According to N12, Hg7Se2Te5 [R3m] has a V/N of 33.7 Å^3/atom.
At the r²SCAN level, In5MgO8 [F-43m] shows an electronic density of states near the Fermi level (within about 0.4 eV) of 0.078 states/eV per atom and a Γ-point frequency of the computational cell's topmost phonon branch of 530.4 cm⁻¹.
According to GGA-PBEsol, AgYSi [P-62m] has a lattice constant a of 6.945 Å, a lattice constant c of 4.156 Å, a theoretical density of 6.452 g cm⁻³ and an average nearest-neighbour interatomic distance of 2.747 Å.
According to GGA-PBEsol, LaC8 [P6/mmm] has an elastic modulus C33 of 207.8 GPa, an elastic modulus C44 of 20.31 GPa and a Poisson's ratio ν_H in the Hill approximation of 0.263.
According to BEEF-vdW, Ag2MgSr [R-3m] has an electronic density of states near the Fermi level (within about 0.2 eV) of 0.487 states/eV per atom, a Fermi velocity averaged over the Fermi surface of 7.369 10⁵ m/s, a free-carrier plasma energy averaged over all directions of 5.764 eV, an ab-plane unscreened plasma frequency of 6.389 eV, a free-carrier plasma energy in the c direction of 4.247 eV and a directionally averaged resistivity–mean free path product of 13.12 10⁻¹⁶ Ω m².
According to r²SCAN, SnZn2Ca [Fm-3m] has a ΔE_f of -0.20 eV atom⁻¹.
According to PBEsol+D3(BJ)+SOC, In2Al2PSb2As [Pmm2] has a Γ-point frequency of the computational cell's topmost phonon branch of 388.0 cm⁻¹ and an energy of mixing ΔE_mix (reference states: In2Al2PAs3 and In2Al2PSb3, both in space group Pmm2) of 22.97 meV atom⁻¹.
According to DFT-LDA, Pd8Te [I4/mmm] (+2% uniaxial strain along [001]) has an electronic density of states near the Fermi level (within about 0.2 eV) of 1.058 states/eV per atom.
According to r²SCAN, InHf2N [P63/mmc] ((11-20) plane strained biaxially by +2%) has an ε_zz (z normal to the (11-20) plane) of -1.134 %.
At the DFT-LDA level, YSi2 [P6/mmm] (-0.8% uniaxial strain along [0001]) shows a lowest zone-center optical phonon frequency (negative if imaginary) of 137.1 cm⁻¹.
At the r²SCAN level, Pb5SSe4 [R3m] shows a theoretical density of 6.154 g cm⁻³, an average nearest-neighbour interatomic distance of 2.816 Å, a lattice constant a of 4.134 Å, a lattice constant c of 75.68 Å and a mean Pb-site bond distance (CN = 4) of 3.000 Å.
At the r²SCAN level, AgCuGa2Se4 [I-42m] shows a V/N of 23.3 Å^3/atom.
At the HISS level, InB2P2Sb [P3m1] shows a lowest zone-center optical phonon frequency (negative if imaginary) of 70.80 cm⁻¹.
At the r²SCAN level, CdMgSi2Sb3As [P1] shows a V/N of 28.5 Å^3/atom.
At the GGA-PBEsol level, PdKRbBr4 [Pmmm] shows a G_Hill of 6.61 GPa, an E_Hill of 16.64 GPa, a Poisson's ratio ν_H in the Hill approximation of 0.258, a polycrystalline longitudinal elastic wave velocity v_l of 2.323 km/s and a speed of sound (shear waves, polycrystal) of 1.326 km/s.
At the HLE17 level, InSc3N4 [I4/mmm] (at 3 gigapascals) shows a theoretical band gap of 1.06 eV.
At the PET-OMat-S (machine-learned potential) level, arsenopyrite-type FeAsTe (ε_[010] = -1%, uniaxial) shows a lowest zone-center optical phonon frequency (negative if imaginary) of 89.53 cm⁻¹.
According to MACE-MPA-0 (machine-learned potential), InAu2 [I4/mmm] has a bulk modulus K of 92 GPa.
At the r²SCAN level, TlY2RbTe4 [P-6m2] shows a lowest zone-center optical phonon frequency (negative if imaginary) of 29.76 cm⁻¹, an average lattice thermal conductivity at 300 K of 1.117 W/mK, a lattice thermal conductivity perpendicular to the c axis at 300 K of 1.388 W/mK, a lattice thermal conductivity in the c direction at 300 K of 0.573 W/mK and an average κ_L at 300 K (isotopically pure) of 1.121 W/mK.
According to GGA-PBEsol, Al2Ga2As3P [R3m] has a ΔE_f of -0.40 eV atom⁻¹.
According to PET-OMat-S (machine-learned potential), Ir4Nb3TaLa2 [C222] has a ΔE_f of -0.56 eV atom⁻¹.
According to HSE12, NdCdMg2 [Fm-3m] has a theoretical band gap of 0.00 eV.
At the AM05 level, Ba4N2HI [R-3m] (+2.25% [0001] uniaxial strain, lateral dimensions fixed) shows a theoretical band gap of 1.32 eV.
According to GGA-PBEsol, Hg3ZnSe4 [Amm2] (remark: without LO-TO splitting) has a highest Γ-point phonon frequency of 197 cm⁻¹.